{"compound": "amorphous Si2N2O", "system": "reaction Si-N + NH3 → Si-NH2 + H-N of one molecule with one Si-N bond, at one 1.87 Å bond picked for a low product, with the attacked Si bonded to 1 O and 3 N, and the leaving N to 3 Si at angles of 89° and 153° to the bond, in the product", "method": "r2SCAN+rVV10", "remark": "a learned potential made the glass", "distance from the attacked Si to the leaving N [Å]": 3.12, "distance from the attacked Si to the molecule's N [Å]": 1.70, "distance from the molecule's N to the transferred H [Å]": 3.43, "distance from the leaving N to the transferred H [Å]": 1.02}
{"compound": "interstitial O2 molecule in InGaZnO4 (amorphous, low density, 5.53 g/cm³)", "system": "site next to a void, relaxing at q = 0 to triplet O2 with one O–Zn bond of 2.28 Å and no metal bond on the other O", "method": "DD-PBE0", "remark": "a learned potential made the glass; not checked against measurements, and a related check on crystals missed; one site in one model", "effective correlation energy U [eV]": 0.70}
{"compound": "pristine RuAl (110) facet", "system": "C atom (in C6H15NSi; bonded to H, N and 2 C; one of 2 alike) of reacted SiH3(NiPr2) (split into C6H15NSi (on Al and Ru) and 2 × H (on Ru)), adsorption density 1.00 nm⁻²", "method": "PBEsol ΔSCF on r2SCAN+rVV10 geometries", "remark": "not checked against measurements; other products may be lower", "core-level C 1s binding-energy shift (relative to C bonded to H, N and 2 C in gaseous SiH3(NiPr2), after adding the adsorbate-free surface's work function) [eV]": -1.04}
{"compound": "tricarbonyl(2,3-dimethylbutadiene)ruthenium adsorbed on Si(100)-(2×1), with one H on each dimer atom", "system": "molecular adsorbate, areal density 0.85 nm⁻²", "method": "rev-vdW-DF2//r2SCAN+rVV10", "remark": "not checked against measurements", "adsorption energy (negative if bound) [eV]": -0.52}